| formula | space group | case | method | remark | result |
|---|---|---|---|---|---|
| amorphous SiO2 with 4.1 OH per nm² | - | band of the antisymmetric deformation of CH3 bonded to N (4 modes per cell) at the reacting site after the step O-H* + O-Hf(C5H5)(NMe2)2* → (O)2Hf(C5H5)(NMe2)* + HNMe2 (earlier: HfCp(NMe2)3 binds at O-H and loses NMe2 as HNMe2), 1.5 nm² cell | r²SCAN+rVV10 | such values missed their lab check in r2SCAN+rVV10; one small patch, and a learned potential made the glass; the product may have lower forms | intensity-weighted band center in the harmonic approximation 1489 cm⁻¹; harmonic wavenumber after deuteration (H → D) 1069 cm⁻¹ |
| wurtzite GaN | P63mc | vacancy of Ga next to interstitial H, charge -2, Cs symmetry, local vibrational mode: the 3rd highest of 4, a bend or wag of H across its bond to N | RPBE at r²SCAN's lattice | - | harmonic frequency ω 1012 cm⁻¹ |
| gaseous IrBr2 | - | name: iridium dibromide | ωB97X-D3(BJ) | - | mode 1 harmonic frequency (4 modes sorted low to high) 48 cm⁻¹; mode 2 harmonic frequency (4 modes sorted low to high) 48 cm⁻¹; mode 3 harmonic frequency (4 modes sorted low to high) 256 cm⁻¹; mode 4 harmonic frequency (4 modes sorted low to high) 313 cm⁻¹ |
| hydroxylated monoclinic HfO2(-111) with terminal and bridging OH densities of 2.3 and 2.3 nm⁻² respectively | - | band of the skeletal bend at C bonded to C and two O (mixed with the skeletal bend at Hf bonded to seven O; symmetric C-F stretch of CF bonded to C and two F; the higher in wavenumber of 2 such; one mode per cell) at the reacting site after the step OH* + CF3COOH → O2CCF3* + H2O, 1.3 nm² supercell | rev-vdW-DF2 | such values missed their lab check in r2SCAN+rVV10; the product may have lower forms | harmonic frequency ω 823 cm⁻¹ |
| H-covered 3C-SiC(001)-2×1 | - | band of the Si-H stretch of SiH bonded to two C and Si (2 modes per cell) at the reacting site before the step CH3(g) + H* → CH4(g) (at a surface Si atom), 1.5 nm² cell | r²SCAN+rVV10 | - | intensity-weighted band center in the harmonic approximation 2193 cm⁻¹; anharmonic vibrational frequency in the Morse approximation 2115 cm⁻¹; harmonic wavenumber after deuteration (H → D) 1577 cm⁻¹ |
| AlN(10-10), with one NH2 on each top Al and one H on each top N | - | band of the bend of NH bonded to Al and Hf (the lower in wavenumber of 2 such; one mode per cell) at the reacting site after the step N-H* + HfCl4 → N-HfCl3* + HCl, 0.9 nm² cell | PBEsol | the product may have lower forms | harmonic frequency ω 805 cm⁻¹ |
| adsorbate-free Mo(110) | - | band of the in-plane vibration of H bonded to three Mo (mixed with the up-and-down vibration of H bonded to three Mo; the higher in wavenumber of 2 such; one mode per cell) at the reacting site before the step F* + H* → HF (earlier: HF dissociates at a bond to H), 1.1 nm² supercell | PBEsol | such values missed their lab check in r2SCAN+rVV10 | harmonic frequency ω 875 cm⁻¹ |
| bare (0001) surface of β-Si3N4 | - | band of the Si-N stretch of N bonded to Hf and two Si (mixed with the Hf-N stretch of N bonded to Hf and two Si; skeletal bend at Si bonded to four N; one mode per cell) at the reacting site after the step Hf(NEtMe)4 → Hf(NEtMe)3* + NEtMe*, 1.5 nm² supercell | rev-vdW-DF2 | such values missed their lab check in r2SCAN+rVV10; the product may have lower forms; less sure, as it couples to atoms that were held | harmonic frequency ω 737 cm⁻¹ |
| otherwise uncovered (001) face of silicon in its 2×1 reconstruction | - | band of the Ge-H stretch of GeH bonded to three Si (one mode per cell) at the reacting site before the step Cl* + H* → HCl(g) (at neighbouring atoms of two dimers in one row (Ge-Cl and Ge-H)), 2.4 nm² supercell | r²SCAN+rVV10 | - | harmonic frequency ω 2107 cm⁻¹; anharmonic vibrational frequency in the Morse approximation 2026 cm⁻¹; harmonic wavenumber after deuteration (H → D) 1500 cm⁻¹ |
| AlAs | - | interstitial H atom (H_{i}), charge +1, Cs but nearly C3v symmetry, local vibrational mode: the highest of 6, mainly a stretch of As-H | PBEsol at r²SCAN's lattice | rough, as the stretch pulls hard on its neighbours | harmonic vibrational frequency (64-site supercell, single k-point) 1929 cm⁻¹ |
| OH-terminated α-Al2O3(0001) with 15.3 bridging OH nm⁻² | - | band of the O-H stretch of OH bonded to two Al (the lower in wavenumber of 2 such; one mode per cell) at the reacting site before the step O-H* + MoCl5 → O-MoCl4* + HCl, 1.4 nm² supercell | PBEsol | such values missed their lab check in r2SCAN+rVV10 | harmonic frequency ω 3674 cm⁻¹ |
| gaseous CrBr2⁻ | - | sextet, anion of: chromium dibromide | ωB97X-D3(BJ) | - | mode 1 harmonic frequency (4 modes sorted low to high) 65 cm⁻¹; mode 2 harmonic frequency (4 modes sorted low to high) 65 cm⁻¹; mode 3 harmonic frequency (4 modes sorted low to high) 162 cm⁻¹; mode 4 harmonic frequency (4 modes sorted low to high) 306 cm⁻¹ |
| β-Ga2O3 | C2/m | C on O's site, charge -2, at a 4-fold site of O, Cs symmetry, local vibrational mode: the only one, mainly a stretch of Ga-C | HSE06 at r²SCAN's lattice | its lab check passed, but had no case like this | harmonic frequency ω 922 cm⁻¹ |
| monoclinic ZrO2 | - | C on the O site (C_{O}), charge +3, at a 3-fold site of O, C1 symmetry, local vibrational mode: the 2nd highest of 2, mainly a stretch of O-C | RPBE at r²SCAN's lattice | its lab check passed, but had no case like this | harmonic frequency ω 946 cm⁻¹ |
| zinc-blende Si0.5Ge0.5 | F-43m, #216 | N on the Si site (N_{Si}), an ordered alloy, charge +1, Td symmetry, local vibrational mode: the only one, 3-fold degenerate | r2SCAN | - | harmonic frequency ω 424 cm⁻¹; harmonic vibrational frequency (64-site supercell, single k-point) 421 cm⁻¹ |
| amorphous InGaZnO4 with 6.9 OH per nm² | - | band of the bend of OH bonded to Ga and In (the 3rd highest in wavenumber of 3 such; 2 modes per cell), 1.2 nm² cell | r²SCAN+rVV10 | such values missed their lab check in r2SCAN+rVV10; one small patch, and a learned potential made the glass | intensity-weighted band center in the harmonic approximation 811 cm⁻¹; harmonic wavenumber after deuteration (H → D) 618 cm⁻¹ |
| gaseous HfH2F | - | name: fluorodihydridohafnium | ωB97X-D3(BJ) | a structure keeps a stray imaginary mode | mode 2 harmonic frequency (6 modes sorted low to high) 385 cm⁻¹; mode 3 harmonic frequency (6 modes sorted low to high) 580 cm⁻¹; mode 4 harmonic frequency (6 modes sorted low to high) 694 cm⁻¹; mode 5 harmonic frequency (6 modes sorted low to high) 1612 cm⁻¹; mode 6 harmonic frequency (6 modes sorted low to high) 1645 cm⁻¹ |
| CuAu-I ordered In0.5Ga0.5As | - | O on the As site (O_{As}), In and Ga in alternate (001) planes (the real alloy is mostly random), charge +1, Cs symmetry, local vibrational mode: the 2nd highest of 2 | PBEsol at r²SCAN's lattice | - | harmonic vibrational frequency (64-site supercell, single k-point) 383 cm⁻¹ |
| gaseous TeO2F⁺ | - | singlet, rearranged, cation of: fluorodioxotellurium | ωB97X-D3(BJ) | - | mode 1 harmonic frequency (6 modes sorted low to high) 241 cm⁻¹; mode 2 harmonic frequency (6 modes sorted low to high) 241 cm⁻¹; mode 3 harmonic frequency (6 modes sorted low to high) 589 cm⁻¹; mode 4 harmonic frequency (6 modes sorted low to high) 711 cm⁻¹; mode 5 harmonic frequency (6 modes sorted low to high) 754 cm⁻¹; mode 6 harmonic frequency (6 modes sorted low to high) 960 cm⁻¹ |
| gaseous HfOI2 | - | name: diiodooxohafnium | ωB97X-D3(BJ) | - | mode 1 harmonic frequency (6 modes sorted low to high) 8 cm⁻¹; mode 2 harmonic frequency (6 modes sorted low to high) 50 cm⁻¹; mode 3 harmonic frequency (6 modes sorted low to high) 158 cm⁻¹; mode 4 harmonic frequency (6 modes sorted low to high) 183 cm⁻¹; mode 5 harmonic frequency (6 modes sorted low to high) 253 cm⁻¹; mode 6 harmonic frequency (6 modes sorted low to high) 971 cm⁻¹ |
| clean Si0.75Ge0.25(001)-2×1 | - | band of the symmetric Ge-H stretch of GeH3 bonded to Si (one mode per cell) at the reacting site after the step GeH4(g) → GeH3* + H* (at the two atoms of one dimer (bare Si and bare Si)), 2.4 nm² supercell | r²SCAN+rVV10 | the product may have lower forms | harmonic frequency ω 2107 cm⁻¹; anharmonic vibrational frequency in the Morse approximation 2028 cm⁻¹; harmonic wavenumber after deuteration (H → D) 1495 cm⁻¹ |
| gaseous InH2Cl⁺ | - | doublet, cation of: chlorodihydridoindium | ωB97X-D3(BJ) | - | mode 1 harmonic frequency (6 modes sorted low to high) 187 cm⁻¹; mode 2 harmonic frequency (6 modes sorted low to high) 396 cm⁻¹; mode 3 harmonic frequency (6 modes sorted low to high) 433 cm⁻¹; mode 4 harmonic frequency (6 modes sorted low to high) 461 cm⁻¹; mode 5 harmonic frequency (6 modes sorted low to high) 535 cm⁻¹; mode 6 harmonic frequency (6 modes sorted low to high) 2054 cm⁻¹ |
| otherwise H-covered Ge(001)-2×1, with its top layer of Si | - | band of the bend of SiH bonded to two Ge (mixed with the bend of H bonded to two Si; the lower in wavenumber of 2 such; one mode per cell) at the reacting site after the step Cl* + H* → HCl(g) (with both atoms from the first of two neighbouring top atoms that aren't dimerised (SiH-Cl and SiH-H); each site atom also has an outer H), 2.6 nm² supercell | rev-vdW-DF2 | the product may have lower forms | harmonic frequency ω 361 cm⁻¹ |